| formula | space group | system | method | remark | result |
|---|---|---|---|---|---|
| N<sub>2</sub>H<sub>4</sub>* → 2 NH<sub>2</sub>* on O-precovered Mo(110) (8.0 O/nm²) | - | 1.12 nm² of surface per periodic cell | optB88-vdW//rev-vdW-DF2 | the same calculation in rev-vdW-DF2 missed its lab check on clean surfaces' barriers; any barrier to entering the layer is left out | energy of the transition state relative to the gas-phase reactant -1.24 eV |
| Co | P6<sub>3</sub>/mmc | substitutional Mn solute on the Co site at the core of a basal-slip ⟨a⟩ edge dislocation, slip vector 1/3⟨11-20⟩, slip plane (0001), line sense along ⟨1-100⟩, linear defect density 1 per 8.7 Å | RPBE | the same calculation in r2SCAN missed its lab check in other metals; the guest's moment changes sign between sites or methods | binding energy to the dislocation (positive if they attract) 0.31 eV |
| a-InGaZnO (In:Ga:Zn = 1:1:2) | - | H atom (neighbours Ga at 1.69 Å (which has 3 O), Zn at 1.85 Å (3 O), Zn at 1.92 Å (3 O); nearest O at 2.55 and 2.73 Å) at an O vacancy holding one H (charge 0; as H on metal; the missing O was bonded to 1 Ga and 3 Zn; nearest metals Zn at 1.8 Å, Ga at 1.8 Å, Zn at 2.9 Å, Zn at 3.4 Å and Zn at 3.4 Å) | HSE06 on r2SCAN geometries | a learned potential made the glass; this form is never the stable one in HSE06 | net s spin on the atom (in its PAW sphere) 0.001 electrons |
| amorphous InGaZnO4 (cooled at 270 K/ps) | - | Zn atom (bonded to 5 O at 1.92 to 2.24 Å), defect-free, quenched sample 3 | r2SCAN meta-GGA | such values missed their lab check; a learned potential made the glass | quadrupole coupling C_Q of ⁶⁷Zn -25.9 MHz; field-gradient asymmetry η 0.37 |
| the Al vacancy on La-terminated C15 Al2La(331) | - | ideal cut, lowest-energy termination | r2SCAN meta-GGA | not checked against measurements; uses lower magnetic states in which it wasn't relaxed; this ideal face wouldn't be stable in equilibrium | effective formation energy (against the bulk, stoichiometric crystal at 300 °C) 0.56 eV |
| bare W(110) surface | - | ordered monolayer of the amine C4H11N (R-NH2 → RNH2*, R = butyl), grafting density 4.72 molecules/nm², 1 per simulation cell | rev-vdW-DF2 | not checked against measurements | reaction energy per molecule (from the uncoated surface and the gas, negative if favourable) -1.36 eV; reaction energy per area (from the uncoated surface and the gas, negative if favourable) -6.4 eV/nm²; work function of the uncoated surface 5.09 eV |
| NiSi | Pnma | MnP structure with b < a < c, under (001) biaxial tension, equal in-plane strains, zero out-of-plane normal stress | r2SCAN meta-GGA | not well converged with the k-mesh, so an early peak may not be real | mean in-plane true stress (at 0.8% biaxial strain) 2.60 GPa; mean in-plane true stress (at 2% biaxial strain) 6.10 GPa; mean in-plane true stress (at 4% biaxial strain) 10.6 GPa; mean in-plane true stress (at 6% biaxial strain) 13.2 GPa; mean in-plane true stress (at 8% biaxial strain) 14.9 GPa; mean in-plane true stress (at 9% biaxial strain) 16.0 GPa |
| isolated H⁰–Ti⁰ atom pair | - | lowest electronic state found, interaction energy divided by the bare nuclear Coulomb repulsion | scalar-relativistic r2SCAN | not checked against measurements; r2SCAN's free Ti atom has a configuration that isn't the lowest in CCSD(T) | screening function (0.8 Å apart) 0.0359; screening function (0.9 Å apart) 0.0243; screening function (1 Å apart) 0.0149; screening function (1.1 Å apart) 0.00732; screening function (1.2 Å apart) 0.00115; screening function (1.3 Å apart) -0.00376 |
| neutral complex [ZrF<sub>2</sub>(OH)<sub>2</sub>(H<sub>2</sub>O)<sub>2</sub>] in water | - | dist. oct., spin mult. 1 | B3LYP-D4/C-PCM with no outer waters | - | bond length from Zr to F 2.009 Å; bond length from Zr to hydroxide 1.985 Å; bond length from Zr to water 2.349 Å |
| α-cristobalite SiO2(101) with 4.9 single silanols per nm² | - | band of the bend of OH bonded to Hf (2 modes per cell) at the reacting site before the step Hf-O-H* + SiH3(NiPr2) → Hf-O-SiH3* + HNiPr2 (earlier: HfCl4 binds at O-H and loses Cl as HCl, then H2O replaces the grafted group's Cl with OH, releasing HCl (three times)), 1.6 nm² cell | r2SCAN+rVV10 | such values missed their lab check in r2SCAN+rVV10; less sure, as it couples to atoms that were held | harmonic wavenumber of the band's lowest mode 625 cm-1; harmonic wavenumber of the band's highest mode 653 cm-1 |
| an isolated pair of neutral Na and Cu atoms | - | lowest electronic state found, spin-unrestricted | scalar-relativistic r2SCAN | - | expectation value of S² (0.45 Å apart) 0.00; expectation value of S² (0.5 Å apart) 0.00; expectation value of S² (0.6 Å apart) 2.01; expectation value of S² (0.7 Å apart) 2.01; expectation value of S² (0.8 Å apart) 2.01; expectation value of S² (0.9 Å apart) 0.70 |
| amorphous HfO<sub>2</sub> with 6.7 OH/nm² | - | reaction MoO2Cl2 → MoO2Cl* + Cl* at a full inhibitor layer of 3-hexyne (bound by hexyne + H* → C6H11*; 2.5 per nm²), 1.19 nm² surface unit cell, gas-phase pressure of 10 Pa | transition-state theory on rev-vdW-DF2//r2SCAN+rVV10 | not checked against measurements; from a constrained structure, not a true saddle; one patch of a glass that a learned potential made; the true top may be higher; with estimated vibrations | log10 of the rate constant of the reaction from the adsorbed state in s⁻¹ (400 °C) 11.0 |
| the reaction TaNI* → TaN* + I* on N-terminated ε-TaN(10-11) | - | - | harmonic transition-state theory on r2SCAN+rVV10//rev-vdW-DF2 | the same calculation in rev-vdW-DF2 missed its lab check on barriers | log10 of the forward rate constant in s⁻¹ (200 °C) 9.8; log10 of the forward rate constant in s⁻¹ (300 °C) 10.2; log10 of the forward rate constant in s⁻¹ (400 °C) 10.6; log10 of the backward rate constant in s⁻¹ (300 °C, per site at unit coverages) 9.8 |
| gaseous RuBr⁺ | - | cation of: ruthenium monobromide | ωB97M-V//ωB97X-D3(BJ) | - | ground-state spin multiplicity 5 |
| zinc blende GeSi | - | substitutional Ag on the Ge site | DD-RSH-CAM | - | distance from the Ag atom to its nearest neighbour, Si (charge +1) 2.41 Å; displacement of the Ag atom from the lattice site (charge +1) 0.16 Å; distance from the Ag atom to its nearest neighbour, Si (charge 0) 2.40 Å; displacement of the Ag atom from the lattice site (charge 0) 0.07 Å; distance from the Ag atom to its nearest neighbour, Si (charge -1) 2.37 Å; displacement of the Ag atom from the lattice site (charge -1) 0.04 Å |
| complex of InHF<sub>2</sub> with BH<sub>2</sub>F formed when InF<sub>3</sub> and BH<sub>3</sub> exchange ligands in the gas phase | - | multiplicity: singlet | ωB97X-D3(BJ) | - | B-F distance (bond that the reaction forms) 1.52 Å; B-F Mayer bond order (bond that the reaction forms) 0.68 |
| CH<sub>2</sub>C(CH<sub>2</sub>)NH<sub>2</sub> adsorbed on the (111) facet of CoSi<sub>2</sub> with Si as the terminating layer | - | - | rev-vdW-DF2 | - | net Bader charge on the adsorbate -0.55 e; work function change on adsorption (one adsorbate per 1.12 nm²) -1.16 eV; highest harmonic wavenumber of the adsorbate 3520 cm-1 |
| NH<sub>2</sub>/NH<sub>3</sub>-terminated AlN(0001) (75%/25% of top-layer Al sites) after N-H* + MoO<sub>2</sub>Cl<sub>2</sub> → N-MoO<sub>2</sub>Cl* + HCl | - | H2 adsorbed, 1.00 nm² surface unit cell, gas-phase pressure of 10 Pa | transition-state theory on r2SCAN+rVV10 | not checked against measurements; the polar slab has an unscreened field; the precursor's own reaction is doubtful; the reference surface relaxed to a lower form | log10 of the equilibrium fractional coverage by the intact molecule, ignoring reactions (250 °C) -7.4 |
| O<sub>2</sub> interstitial in amorphous In-Ga oxide with a cation ratio of In:Ga = 1:5 | - | E<sub>F</sub> at CBM, vs. O<sub>2</sub>(g), site bordering a void, molecular O<sub>2</sub> with S = 1 for q = 0, one O without metal bonds, the other with O–Ga bond length 2.34 Å | HISS | a learned potential made the glass; not checked against measurements, and a related check on crystals missed; without dispersion; one site in one model | formation energy (charge 0) 1.15 eV; formation energy (charge -1) -0.81 eV; formation energy (charge -2) -1.88 eV |
| gas-phase dissociative ionization e⁻ + AlH(SMe) → AlH + SMe⁺ + 2 e⁻ | - | - | r2SCAN-D4//ωB97X-D3(BJ) | not checked against measurements | thermochemical threshold energy at 0 K 11.74 eV |
| clean Cu(111) surface | - | inhibitor layer of 1,3-diisopropylimidazol-2-ylidene (bound by IiPr → IiPr*), cell footprint 1.48 nm² | optB88-vdW//r2SCAN+rVV10 | r2SCAN+rVV10 missed its lab check on layers' densities and losses | reaction energy per added molecule (from 0 to 0.7 per nm²) -2.12 eV; reaction energy per added molecule (from 0.7 to 1.3 per nm²) -2.07 eV; reaction energy per added molecule (from 1.3 to 2 per nm²) -0.71 eV |
| gas-phase dissociation nBuSH⁻ (in loosely held pieces) → CH3CH2CH2CH2S + H⁻ | - | parent molecule: 1-butanethiol | ωB97M-V//ωB97X-D3(BJ) | not checked against measurements; the ion is at best metastable | dissociation energy at 0 K 2.30 eV |
| amorphous Ta<sub>2</sub>O<sub>5</sub> with 4.7 OH/nm² | - | tetrakis(ethylmethylamido)hafnium adsorbed, cell footprint 1.27 nm² | transition-state theory on HSE06-D3(BJ)//r2SCAN+rVV10 | not checked against measurements; crowded by its periodic images; one patch of a glass that a learned potential made; the slab has a lower form | Arrhenius activation energy of molecular desorption (250 °C) 2.09 eV; log10 of the rate constant of molecular desorption in s⁻¹ (150 °C) -2.7; log10 of the rate constant of molecular desorption in s⁻¹ (250 °C) 2.1; log10 of the rate constant of molecular desorption in s⁻¹ (350 °C) 5.3; log10 of the rate constant of molecular desorption in s⁻¹ (450 °C) 7.6 |
| amorphous Al<sub>2</sub>O<sub>3</sub> with 7.2 OH/nm² | - | reaction [C3H7O]* + MoO2Cl2 → Cl* + [C3H7O]MoO2Cl at a full inhibitor layer of isopropanol (bound by iPrOH + OH* → C3H7O* + H2O; 3.6 per nm²), 1.11 nm² surface unit cell, gas-phase pressure of 10 Pa | transition-state theory on rev-vdW-DF2//r2SCAN+rVV10 | not checked against measurements; from a constrained structure, not a true saddle; one patch of a glass that a learned potential made; the constraint may raise the top; the slab has a lower form; the true top may be higher; with estimated vibrations | log10 of the net rate per site in s⁻¹, ignoring competing reactions (250 °C) -4.0; log10 of the net rate per site in s⁻¹, ignoring competing reactions (400 °C) -3.4; log10 of the net rate per site in s⁻¹, ignoring competing reactions (550 °C) -3.0 |